DFT results

* Tl<sub>2</sub>SnF<sub>2</sub>Br<sub>4</sub> in C2/m, monoclinic: r2SCAN+rVV10 mean distance from Br to its nearest neighbour 2.600 Å
* Rb2PdBr2ClI in Amm2: HSE06 hybrid DFT mean distance from Br to its nearest neighbour 2.453 Å